layer of adsorbed NH on Al-terminated D0₂₃-ZrAl3(110), 1.47 nm² cell by r2SCAN+rVV10//rev-vdW-DF2 (remark: not checked against measurements) => mean formation energy per adsorbate at 0.7 per nm², against NH3(g) and H2(g) -1.08 eV, mean formation energy per adsorbate at 2.0 per nm², against NH3(g) and H2(g) -1.09 eV, mean formation energy per adsorbate at 4.1 per nm², against NH3(g) and H2(g) -1.06 eV, mean formation energy per adsorbate at 6.1 per nm², against NH3(g) and H2(g) -1.02 eV, mean formation energy per adsorbate at 8.2 per nm², against NH3(g) and H2(g) -0.99 eV, mean formation energy per adsorbate at 10.2 per nm², against NH3(g) and H2(g) -0.94 eV
an adlayer of CuCp on Al/Cu-terminated θ-CuAl2(101), 1.41 nm² cell by r2SCAN+rVV10//rev-vdW-DF2 (remark: not checked against measurements; at best metastable in rev-vdW-DF2) => adlayer formation energy per adsorbate at 2.8/nm², with bulk Cu, gaseous CH4 and gaseous H2 as reference states 5.91 eV